Simulation summary

Q: What does HSE06 give for tetragonal YHf2VO8 in I-42m?
A: The theoretical band gap is 4.02 eV.

Q: What does HSE06 give for tetragonal CuZn2AlSe4 in I-42m?
A: The theoretical band gap is 2.30 eV.